Simulation summary

| crystal | symmetry | method | result | experiment |
|---|---|---|---|---|
| Cs2PtAs2 | Cmcm | DFT (PBE) | D$_{calc}$ 5.91 g/cc; energy relative to the most stable decomposition products 193 meV/atom; cohesion energy 2.91 eV per atom; density of states at the Fermi level 0.93 per eV per atom | - |
| Ba$_2$PtTe | Fm$\bar{3}$m | r²SCAN+rVV10 | mean atomic volume 32.5 Å^3/atom | - |
| Li$_2$BaSnS$_4$ | I$\bar{4}$2m | vdW-DF-cx | D$_{calc}$ 3.55 g/cc; energy relative to the most stable decomposition products -27 meV/atom | density 3.52 g/cm³ (tetragonal, calculated from X-ray cell) |
| calcite-type GaBO$_3$ | - | PBEsol, quasi-harmonic to first order | average linear thermal expansion coefficient at 300 K (PBEsol) 6.3 ×10⁻⁶ K⁻¹; linear thermal expansivity α averaged from 300 K to 1000 K using the PBEsol functional 8.0 ×10⁻⁶ K⁻¹; PBEsol Grüneisen parameter γ at 300 K 1.22; α$_a$ at 300 K (PBEsol) 3.6 ×10⁻⁶ K⁻¹; axial thermal expansivity in the b direction at 300 K from DFT-PBEsol 3.6 ×10⁻⁶ K⁻¹; c-axis coefficient of thermal expansion α$_c$ at 300 K calculated with PBEsol 11.8 ×10⁻⁶ K⁻¹ | - |